Simulation summary

| crystal | space group | theory | E_form [eV/atom] |
|---|---|---|---|
| ZrGeTe | I4/mmm | r²SCAN+rVV10 | -0.88 |
| NiCuZn | P2/m | DFT (r2SCAN) | -0.15 |
| PbCdSnF₆ | Cmcm | r²SCAN+rVV10 | -2.48 |
| SnTeO₅ | C222₁ | DFT (r2SCAN) | -1.28 |
| K4ZnO3 | Cc | DFT (r2SCAN) | -1.35 |
| double perovskite Sr₂CoNbO₆ | Fm3̄m | DFT (r2SCAN) | -2.77 |
| Pt₃Tl₂P | P6/mmm | DFT (r2SCAN) | -0.25 |
| KLaCu₂Sb₂ | P3̄m1 | DFT (r2SCAN) | -0.70 |
| InGe₂TaO₈ | C2/c | DFT (r2SCAN) | -2.17 |
| TiCl₂F₂ | I4/mmm | r²SCAN+rVV10 | -2.74 |
| Ca4PtO6 | R-3c | DFT (r2SCAN) | -2.58 |
| PbThI₆ | P3̄1c | r²SCAN+rVV10 | -1.15 |